DFT results

[PET-OMAD-S (machine-learned potential)] orthorhombic In-Al compound In2Al (space group Fddd), neutral V_In defect (13-fold site), supercell of 36 atoms, under indium-rich conditions: formation energy = 0.6 eV
[MACE-MPA-0 (machine-learned potential)] tetragonal Hf2NbGe (hafnium niobium germanide) (space group P4/mmm), neutral Ge_Hf defect, 32 atoms per supercell, pure elements as reference: formation energy = 0.5 eV
[r2SCAN+SOC] trigonal V-Mo compound V5Mo (space group P-3m1), neutral v_Mo defect, supercell of 36 atoms, under vanadium-rich conditions (remark: doubtful: it includes the strain energy of another functional's geometry): formation energy = 3.1 eV
[r2SCAN+rVV10] BiSeBr (bismuth selenobromide), neutral Bi_Br defect in a sheet, 36 atoms per supercell, pure elements as reference (remark: doubtful: it includes the strain energy of another functional's geometry): formation energy = 3.1 eV
[MACE-MPA-0 (machine-learned potential)] YFePdSi2 (space group I-4m2), neutral Fe vacancy, 25-atom cell, from the pure elements: formation energy = 1.1 eV
[GGA-PBEsol] monoclinic Pd-Ag-Zn compound Pd8AgZn2 (space group C2/m), neutral H_i defect, 33 atoms per supercell, pure elements as reference: formation energy = -0.3 eV
[r²SCAN] Zr8Ge2C3N3 (space group P-3m1), neutral C vacancy (site 2 of 2), 48-atom cell, from the pure elements: formation energy = 2.6 eV
[SevenNet-0 (machine-learned potential)] orthorhombic La3GeSe2 (space group Immm), neutral V_La defect (site 2 of 2), 30 atoms per supercell, pure elements as reference: formation energy = 3.0 eV